First-principles data

Task: estimate the r²SCAN result for the (105) surface of Ba2Cu6P5 (I4/mmm).
Answer: vacuum work function 4.2 eV

Task: estimate the r²SCAN result for the (102) surface of Y₃Ni₂Si₂ (Pbcm, no. 57).
Answer: vacuum work function 3.0 eV

Q: What does r²SCAN give for the (101̄4) surface of GdZnGe (P6₃/mmc, no. 194)?
A: The vacuum work function is 3.9 eV.

Task: estimate the r²SCAN result for the (131) surface of Sc₆SbSe₅ (C2/m, no. 12).
Answer: vacuum work function 3.0 eV

Task: estimate the r²SCAN result for the (111) surface of SmPt₂Si₂ (P4/nmm, no. 129).
Answer: vacuum work function 4.2 eV

Task: estimate the r²SCAN result for the (101̄0) surface of Zr₅AlSn₃ (P6₃/mcm, no. 193).
Answer: vacuum work function 4.3 eV

Task: estimate the r²SCAN result for the (110) surface of TiAl3-type TaGa₃.
Answer: vacuum work function 4.0 eV

Q: What does r²SCAN give for the (331) surface of CaF2-type platinum dialuminide?
A: The vacuum work function is 4.5 eV.

Task: estimate the r²SCAN result for the (310) surface of Co3InN (Pm-3m).
Answer: vacuum work function 4.3 eV

Q: What does r²SCAN give for the (331) surface of Mn₂VGe (Fm3̄m, no. 225)?
A: The vacuum work function is 3.9 eV.

Q: What does r²SCAN give for the (130) surface of CaRh₅P₃ (Cmcm, no. 63)?
A: The vacuum work function is 4.4 eV.

Task: estimate the r²SCAN result for the (111) surface of UZr₃Tc₄ (Pmmm, no. 47).
Answer: vacuum work function 3.7 eV

Q: What does r2SCAN+rVV10 give for the (110) surface of Ca₂HgSb (Amm2, no. 38)?
A: The vacuum work function is 3.2 eV.

Q: What does r²SCAN give for the (010) surface of CaAu (Cmcm, no. 63)?
A: The vacuum work function is 2.6 eV.

Q: What does r²SCAN give for the (105) surface of Fe3Co4 (I4/mmm)?
A: The vacuum work function is 4.6 eV.

Task: estimate the r²SCAN result for the (101̄) surface of TiNb₂C₂ (C2/c, no. 15).
Answer: vacuum work function 3.8 eV